At the PBEsol level, Rb3Sc3TeSe5 (space group Cm) shows an average high-frequency dielectric constant of 7.005 and a direction-averaged n(0) of 2.647.
At the SevenNet-l3i5 (machine-learned potential) level, tetragonal Ag$_2$O$_2$Sr (space group I4$_1$/amd, no. 141) shows a formation energy of -1.16 eV atom⁻¹.
At the PET-MAD-S 1.6 (machine-learned potential) level, Na2HfF6 (space group P-31m) shows a lowest zone-center optical phonon frequency (negative if imaginary) of 72.21 cm^-1.
According to BEEF-vdW, orthorhombic As$_2$BaCuSr (space group Cmc2$_1$, no. 36) (remark: doubtful: it relaxed to a cell whose proportions differ from the given one's by over 8%) has a near-Fermi-level density of states (DOS, window half-width ≈ 0.2 eV) of 0.667 states/eV per atom.
According to PET-OMAD-S (machine-learned potential), LiIrTe2 (space group P-3m1) (+4.5% shear strain between [11-20] and [1-100]) (remark: without LO-TO splitting) has a highest-frequency Γ mode without LO–TO splitting of 332 cm^-1.
According to SCAN+rVV10, cubic ordered Al$_{0.75}$In$_{0.25}$N (space group P-43m, no. 215) has a calculated bandgap of 3.02 eV.
According to LDA, tetragonal ordered In$_{0.25}$Ga$_{0.5}$Al$_{0.25}$Sb (space group I-4, no. 82) has a formation energy of -0.15 eV atom⁻¹.
At the PBEsol level, BaZnPH (space group P3m1) shows a formation energy of -0.73 eV atom⁻¹.
At the MACE-MPA-0 (machine-learned potential) level, tetragonal AgKO$_4$S (space group I-4, no. 82) (remark: without LO-TO splitting) shows a highest-frequency Γ mode without LO–TO splitting of 1007 cm^-1.
At the PBEsol level, monoclinic ordered Cs$_{0.5}$K$_{0.5}$SbO$_2$ (space group C2, no. 5) (remark: without LO-TO splitting) shows a highest-frequency Γ mode without LO–TO splitting of 597 cm^-1.
At the DD-r2SCANH level, hexagonal CuKS (space group P6$_3$/mmc, no. 194) shows a calculated min. direct gap of 1.634 eV.
At the HSE06 level, monoclinic ordered Zn$_{0.5}$Hg$_{0.5}$O (space group C2/c, no. 15) (-3% biaxial strain in the (001) plane) shows a calculated bandgap of 2.31 eV.